Task: estimate the rev-vdW-DF2 result for the ring species C(CH3)(SiI)CHCHCHCH adsorbed on HfSi(210) with Si as the outermost layer (b axis shortest, a axis longest) (remark: some starts fell apart, so it may be short-lived).
Answer: shortest Si(adsorbate)–Si(surface) bond length 2.35 Å, closest Si(ads)–Hf(surf) contact 2.59 Å, closest I(ads)–Hf(surf) contact 2.93 Å, closest C(ads)–Hf(surf) contact 2.74 Å, longest intra-adsorbate C-C bond length 1.53 Å and r(C–Si) within the adsorbate 1.99 Å

Q: What does rev-vdW-DF2 give for cyclo[C(CH3)(SiH2)CHCHCHCH] on ZrSi2(021) with Si termination (cell axes ordered c < a < b)?
A: The shortest Si(adsorbate)–Si(surface) bond length is 2.31 Å, the closest Si(ads)–Zr(surf) contact is 2.94 Å, the closest H(ads)–Zr(surf) contact is 2.14 Å, the closest C(ads)–Si(surf) contact is 2.03 Å, the closest C(ads)–Zr(surf) contact is 2.63 Å and the longest intra-adsorbate C-C bond length is 1.55 Å.

Task: estimate the rev-vdW-DF2 result for atomic Si adsorbed on Si-terminated NbSi2(10-12) precovered with 13.7 Si per nm² (simulation cell of 1.53 nm² in the surface plane) (remark: the surface itself rearranges; the layer has a lower arrangement that the search missed).
Answer: shortest Si(adsorbate)–Si(surface) bond length 2.40 Å

Task: estimate the rev-vdW-DF2 result for SiH3SiH2SiH2 adsorbed on Si-terminated TaSi2(10-12) precovered with 6.5 I per nm² (simulation cell of 1.53 nm² in the surface plane) (remark: an adsorbed state may be short-lived; the search may have missed a lower arrangement of the layer).
Answer: shortest Si(adsorbate)–Si(surface) bond length 2.23 Å, closest Si(ads)–Ta(surf) contact 2.89 Å, closest H(ads)–Ta(surf) contact 1.91 Å, maximum Si–H bond distance in the adsorbate 1.60 Å and longest intra-adsorbate Si-Si bond length 2.38 Å

Q: What does rev-vdW-DF2 give for SiH3SiH2 adsorbed on Si-terminated NiSi2(111) precovered with 8.7 Cl per nm² (simulation cell of 1.15 nm² in the surface plane) (remark: the surface itself rearranges; the layer rearranges into a higher form than its reference, and a lower one may exist)?
A: The shortest Si(adsorbate)–Si(surface) bond length is 2.39 Å, the maximum Si–H bond distance in the adsorbate is 1.50 Å and the r(Si–Si) within the adsorbate is 2.35 Å.